Calculated properties

1. the reaction CH3OH* → CH3O* + H* on Ir(211) precovered with 1.8 CH2CHCH2 per nm², 1.09 nm² cell: harmonic transition-state theory on rev-vdW-DF2 (remark: this method missed its lab check on clean surfaces' barriers; any barrier to entering the layer is left out) common logarithm of the reaction probability per surface collision from the gas phase at 300 °C, layer blocking not included -0.3
2. *CH3OH → *CH3O + *H on (CH3)3CN*-precovered Mo(321), 3.0 (CH3)3CN* nm⁻², A = 1.67 nm²: harmonic transition-state theory on RPBE//rev-vdW-DF2 (remark: the layer has a lower arrangement that the search missed; the search may have missed a lower arrangement of the layer; any barrier to entering the layer is left out) common logarithm of the reaction probability per surface collision from the gas phase at 300 °C, layer blocking not included -6.3
3. chd* → cyclo[CH2CHCHCHCHCH]* + H* on Ru(0001) with 2.0 CH2CHCHCH2 nm⁻² preadsorbed, 1.02 nm² cell, chd: 1,3-cyclohexadiene: harmonic transition-state theory on rev-vdW-DF2 (remark: this method missed its lab check on clean surfaces' barriers; the barrier may be too high, as the path starts above the reactants' lowest state; any barrier to entering the layer is left out; may be too fast, as any rise to the separated fragments isn't counted) common logarithm of the reaction probability per surface collision from the gas phase at 300 °C, layer blocking not included 0.0
4. the reaction RhCl(CO)2* → RhCl(CO)* + CO* on Si-terminated MnP-type RhSi(011) (axes b < a < c) precovered with 12.6 Si per nm², 1.58 nm² cell: harmonic transition-state theory on RPBE//rev-vdW-DF2 (remark: the search may have missed a lower arrangement of the layer; only an estimate, as no saddle converged; may be too fast, as any rise to the separated fragments isn't counted) log10 of the reaction probability per gas-surface collision at 300 °C 0.0